Calculated properties

- Ru2Si in Pnma, No. 62, suspended 0.58 nm diameter [001]-oriented nanowire, 15-atom Ru10Si5 repeat unit: DFT (r2SCAN) (remark: this method missed its lab check on elements' work functions; partly reconstructed from the ideal cut; magnetic here, unlike the bulk, perhaps spuriously; counted from a Fermi level inside its gap) work function 4.56 eV
- rhenium in P63/mmc, No. 194, isolated 2.9 nm thick (0001) slab, 13-atomic-layer-thick film: RPBE on rescaled r2SCAN geometries (remark: this method missed its lab check on elements' work functions) work function 4.76 eV
- cobalt aluminide in Pm-3m, No. 221, suspended 1.47 nm diameter [111]-oriented nanowire, 74-atom Al37Co37 repeat unit: r2SCAN on rescaled PBEsol geometries (remark: this method missed its lab check on elements' work functions) work function 4.73 eV
- N(CH3)2 adlayer on the Al/Cu-terminated (001) surface of η2-CuAl (axis setting b < c < a), surface cell area 1.23 nm²: rev-vdW-DF2 (remark: the surface itself rearranges) φ (coverage 4.9 nm⁻²) 3.61 eV, average net Bader charge on each adsorbate at 4.9 nm^-2 -0.77 e
- Al3Ir in P63/mmc, No. 194, isolated 1.94 nm thick (10-10) slab, 16-atomic-layer slab with two Al-terminated surfaces: RPBE on rescaled r2SCAN geometries (remark: this method missed its lab check on elements' work functions; partly reconstructed from the ideal cut) work function 4.17 eV
- diplatinum silicide in I4/mmm, No. 139, isolated 0.41 nm thick (112) slab, 2-atomic-layer-thick film: RPBE on rescaled r2SCAN geometries (remark: this method missed its lab check on elements' work functions) work function 5.24 eV
- atomic F adlayer on Al-terminated NiAl(100), surface cell area 1.0 nm²: rev-vdW-DF2 φ (coverage 1.0 nm⁻²) 4.55 eV, average net Bader charge on each adsorbate at 1.0 nm^-2 -0.91 e, φ (coverage 4.0 nm⁻²) 4.73 eV, average net Bader charge on each adsorbate at 4.0 nm^-2 -0.94 e, φ (coverage 6.0 nm⁻²) 4.24 eV, average net Bader charge on each adsorbate at 6.0 nm^-2 -0.95 e
- O-covered Ta(110) at a coverage of 4.3 O atoms/nm², starting from the clean surface, 0.92 nm² surface cell: r2SCAN+rVV10 (remark: this method missed its lab check on level shifts) work function Φ 4.38 eV, ΔWF vs. unmodified surface -0.57 eV
- TaSi2 in P6222, free-standing 0.59 nm diameter [2-1-10] nanowire, 9 atoms per repeat, as Ta3Si6: RPBE on rescaled r2SCAN geometries (remark: this method missed its lab check on elements' work functions; partly reconstructed from the ideal cut) work function 4.25 eV
- W(110), with half a layer of O in threefold hollows (2×1), after adsorbing 21.2 F per nm², 1.13 nm² cell: r2SCAN+rVV10 (remark: a rebuilt layer, which a real surface needn't reach; this method missed its lab check on level shifts) work function Φ 6.49 eV, ΔWF vs. unmodified surface 1.36 eV
- Pd2Al3 in P-3m1, free-standing 1.9 nm thick (10-10) film, 16 atomic layers, both faces Al-terminated: DFT (r2SCAN) (remark: this method missed its lab check on elements' work functions) work function 4.04 eV
- Al3Pt2 in P-3m1, No. 164, isolated 1.17 nm thick (10-10) slab, 10-atomic-layer slab with two Al-terminated surfaces: DFT (r2SCAN) (remark: this method missed its lab check on elements' work functions) work function 3.87 eV
- hafnium disilicide in Cmcm, No. 63, isolated 0.47 nm thick (110) slab, atomic layers: 8, termination: Si on both faces, as-cut spacing to next Si layer: 0.38 Å: RPBE on rescaled r2SCAN geometries (remark: this method missed its lab check on elements' work functions) work function 4.77 eV
- H-covered Au(100) at a coverage of 11.9 H atoms/nm², starting from the clean surface, 1.34 nm² surface cell: RPBE//r2SCAN+rVV10 (remark: r2SCAN+rVV10 missed its lab check on level shifts) work function Φ 5.02 eV, ΔWF vs. unmodified surface 0.17 eV
- NbP in I41md, free-standing 0.67 nm thick (100) film, 4 atomic layers, with 2.6 F atoms/nm² adsorbed in an ordered layer on the top face: DFT (r2SCAN) (remark: this method missed its lab check on elements' work functions) mean work function φ (upper and lower surfaces) 4.68 eV
- AlOs in Pm-3m, No. 221, isolated 0.85 nm thick (110) slab, 4-atomic-layer-thick film: RPBE on rescaled r2SCAN geometries (remark: this method missed its lab check on elements' work functions) work function 4.72 eV
- an adlayer of NH2 on Al/Cu-terminated θ-CuAl2(101), 1.41 nm² cell: rev-vdW-DF2 (remark: the surface itself rearranges) φ (coverage 8.5 nm⁻²) 2.35 eV, φ (coverage 9.9 nm⁻²) 2.20 eV, average net Bader charge on each adsorbate at 9.9 nm^-2 -0.81 e
- titanium disilicide in Fddd, No. 70, isolated 1.24 nm thick (111) slab, a the shortest and c the longest lattice parameter, 20-atomic-layer film, Si-terminated top and bottom by a cut 0.28 Å above the next Si layer, O coverage of 4.4 atoms/nm² as an ordered layer on the top face: RPBE on rescaled r2SCAN geometries (remark: this method missed its lab check on elements' work functions; partly reconstructed from the ideal cut) mean work function φ (upper and lower surfaces) 4.95 eV
- Al3Ti in I4/mmm, free-standing 1.29 nm diameter [100] nanowire, D022 structure, 32 atoms per repeat, as Al24Ti8: DFT (r2SCAN) (remark: this method missed its lab check on elements' work functions; magnetic here, unlike the bulk, perhaps spuriously) work function 3.95 eV
- niobium arsenide in I41md, No. 109, isolated 1.13 nm thick (112) slab, non-symmetric slab, 10 layers of atoms, niobium-terminated upper face decorated with ordered chlorine adatoms at an areal density of 3.2 nm⁻²: DFT (r2SCAN) (remark: this method missed its lab check on elements' work functions; magnetic here, unlike the bulk, perhaps spuriously) mean work function φ (upper and lower surfaces) 4.59 eV
- CoSi2 in Fm-3m, free-standing 1.13 nm thick (110) film, 6 atomic layers, with 5 N atoms/nm² adsorbed in an ordered layer on the top face: PBEsol on rescaled r2SCAN geometries (remark: this method missed its lab check on elements' work functions) mean work function φ (upper and lower surfaces) 5.24 eV
- Ag in Fm-3m, free-standing 1.19 nm thick (111) film, 5 atomic layers, with 6.9 O atoms/nm² adsorbed in an ordered layer on the top face: DFT (r2SCAN) (remark: this method missed its lab check on elements' work functions; magnetic here, unlike the bulk, perhaps spuriously) mean work function φ (upper and lower surfaces) 5.49 eV
- Ta2Si in I4/mcm, free-standing 0.84 nm diameter [110] nanowire, 30 atoms per repeat, as Ta20Si10: DFT (r2SCAN) (remark: this method missed its lab check on elements' work functions; partly reconstructed from the ideal cut; magnetic here, unlike the bulk, perhaps spuriously) work function 3.98 eV
- an adlayer of Cp on Al-terminated D023-ZrAl3(110), 2.45 nm² cell: rev-vdW-DF2 φ (coverage 2.4 nm⁻²) 4.05 eV, average net Bader charge on each adsorbate at 2.4 nm^-2 -0.78 e, φ (coverage 2.9 nm⁻²) 4.11 eV, average net Bader charge on each adsorbate at 2.9 nm^-2 -0.77 e, φ (coverage 3.3 nm⁻²) 4.07 eV, average net Bader charge on each adsorbate at 3.3 nm^-2 -0.77 e
- Cl-covered ZrN(100) at a coverage of 1.2 Cl atoms/nm², starting from the clean surface, 0.84 nm² surface cell: rev-vdW-DF2//r2SCAN+rVV10 work function Φ 3.82 eV, ΔWF vs. unmodified surface 1.09 eV
- S-covered Ru(10-10) at a coverage of 17.4 S atoms/nm², starting from the clean surface, 0.92 nm² surface cell: r2SCAN+rVV10 (remark: a rebuilt layer, which a real surface needn't reach; r2SCAN+rVV10's magnetism here may be an artefact; this method missed its lab check on level shifts) work function Φ 5.30 eV, ΔWF vs. unmodified surface 0.44 eV